Calculated properties

ordered Sr0.25Ba0.75S in P4/mmm, No. 123; PET-OMat-S (machine-learned potential); minimum optical phonon frequency ω_min at the Γ point (imaginary modes negative) 46.92 1/cm; Tr(κ_L)/3 at 300 K 3.850 W m-1 K-1; lattice thermal conductivity perpendicular to the c axis at 300 K 3.966 W m-1 K-1; lattice thermal conductivity parallel to c (300 K) 3.619 W m-1 K-1; orientation-averaged phonon thermal conductivity at 300 K for isotopically pure material 3.862 W m-1 K-1